Compound  Space group  Case  Functional  Remark  Result
In3GaTe4  Cmcm  -  HISS  -  average electron effective mass 0.50 m0
Mg-Ti-Rh-Al compound MgTiRhAl  F4̄3m  -  PBEsol on HSE06 bands with spin–orbit coupling  -  directionally averaged electron mobility at 300 K 43.75 cm² V⁻¹ s⁻¹; isotropically averaged hole mobility (T = 300 K) 23.98 cm² V⁻¹ s⁻¹
antifluorite Li2Te  Fm-3m  -0.5% biaxial strain in the (001) plane  GGA-PBEsol  without LO-TO splitting  ω_max(Γ) 310 1/cm
Li₂SnI₆ (lithium tin iodide)  R3̄  -  HSE06+D3  -  mean atomic volume 35 A^3/atom
Sr-Ag-In compound Sr₂Ag₃In  Cm  -  GGA-PBEsol  -  polycrystalline longitudinal sound velocity 3.230 km s⁻¹; aggregate shear-wave velocity VS 1.569 km s⁻¹; Debye temperature derived from elastic moduli 178.3 K
ScAlSi (scandium aluminum silicide)  I4/mmm  -  DFT-LDA  -  mean atomic volume 16 A^3/atom
BeCd₄S₅ (beryllium cadmium sulfide)  I4̄  -  GGA-PBEsol  without LO-TO splitting  ω_max(Γ) 499 1/cm
Ga₂B₄As₃Sb₃  P3m1  -  MACE-MPA-0 (machine-learned potential)  without LO-TO splitting  ω_max(Γ) 475 1/cm